DFT (LDA) predicts that GeTiSe3 (R-3) has a calculated bandgap of 0.00 eV.
Measurements on Al0.2Ga0.8Sb (alloy, F-43m) find a band gap of 0.94 eV (300 K, cast ingot, p-type 8.6e17 to 2.8e18 cm-3, optical). HISS gives the (100) facet of Ga4AlSb5 (I-4m2) (4.3 Å thick layer) a calculated bandgap of 1.76 eV.
DFT-HSE06 predicts that the (11-20) facet of Au2Cu2Sn3Bi (P3m1) (10.7 Å thick layer) has a calculated bandgap of 0.00 eV.
DFT-HSE06 gives the (110) facet of HgZnSSe (P2221) (4.1 Å thick layer) a calculated bandgap of 2.71 eV.
GW (G0W0@r2SCAN) gives HfZr2TiS8 (C222) a calculated bandgap of 1.04 eV.
DFT-HSE06 predicts that the (10-10) surface of ScAg3Zn2 (P63/mmc) (7.7 Å film) has a calculated bandgap of 0.00 eV.
DFT-PBEsol predicts that Ca2CuFeO3S (P4/nmm) has a calculated bandgap of 0.00 eV.
HISS gives a 2D form of MnSbTe (P3m1) (thickness 1 layer) a calculated bandgap of 0.00 eV.
N12 gives ZrNi5Pt3 (Imm2) a calculated bandgap of 0.00 eV.
DFT-PBEsol gives YCuS2 (P3m1) a calculated bandgap of 1.19 eV.
DFT-r2SCAN gives the (010) facet of In5Se (Cm) (5.8 Å thick layer) a calculated bandgap of 0.00 eV.
DFT-HSE06 gives the (10-10) facet of La3RhIn3Sn2 (P-62m) (13.3 Å thick layer) a calculated bandgap of 0.00 eV.